Computed values

Within DFT (PBEsol), the (103) surface of ordered FeGe0.5Si0.5 (space group P4/mmm, no. 123) (ISPIN = 1) is found to have a surface energy σ of 1.8 J/m2.

KDyZnO3 (space group Cmcm) was studied in HSE06 hybrid DFT, where its enthalpy of formation equals -2.3 eV per atom.